First-principles data

With PET-OMAD-S (machine-learned potential), we obtain for Ga3Al2As4Sb (Imm2) a G_VRH of 34.58 GPa and an E_Hill of 87.02 GPa.
Calculations on orthorhombic ordered AlP0.2As0.6Sb0.2 (Imm2, #44) with GGA-PBE (remark: doubtful) yield an average high-frequency dielectric constant of 9.938 and an orientationally averaged refractive index in the long-wavelength limit of 3.152.
With r2SCAN+rVV10, we obtain for a neutral Zn-site vacancy (next to 1 S and 3 Se) in trigonal Zn3SSeTe (P3m1, #156) (relative to the pure elements, supercell of 36 atoms) (remark: doubtful: it includes the strain energy of another functional's geometry) an E_form of 3.36 eV.
With MACE-MPA-0+D3(BJ) (machine-learned potential), we obtain for the (11-20) surface of ferroelectric LiNbO3 (R3c) (7.7 Å film) an E_surf of 1.33 J/m².